We ran r2SCAN meta-GGA on Mn-for-W substitution at the CSL interface of tetragonal WSi₂(110) and TiN(111) (Ti-terminated) (area per solute 0.71 nm², supercell with 4:9 surface cells, rotation angle 0.2°, in-plane strains in TiN of 1.2% and 0.4%) (remark: not checked against measurements; an idealized interface, with no sites tried inside the TiN) and found that its minimum segregation energy over all sites, relative to a substitutional site in bulk WSi₂ (negative if bound) is -0.86 eV.

When titanium substituting for tungsten at the (211) twin boundary in C11b WSi₂ (solute at the most compressed W site of the GB, 1 atom per 0.85 nm²) is calculated with r2SCAN meta-GGA (remark: not checked against measurements), the energy change on moving the solute from a substitutional site in bulk WSi₂ to the segregation site is -0.08 eV.